Within PBEsol, NaLi$_2$CrO$_4$ (I$\bar{4}$2m) is found to have a stiffness matrix element C13 of 49.35 GPa, a stiffness matrix element C33 of 45.60 GPa, a stiffness matrix element C44 of 38.92 GPa, a maximum atom-resolved spin moment of 0.792 Bohr magnetons, a ν$_H$ of 0.302 and a longitudinal wave velocity of the polycrystalline aggregate of 5.538 km s⁻¹. Within PBEsol, RuNi4Pd (P4/mmm) is found to have a stiffness matrix element C13 of 198.0 GPa, a stiffness matrix element C33 of 294.0 GPa, a stiffness matrix element C44 of 145.8 GPa, a maximum atom-resolved spin moment of 0.494 Bohr magnetons, a ν$_H$ of 0.309 and a longitudinal wave velocity of the polycrystalline aggregate of 5.995 km s⁻¹.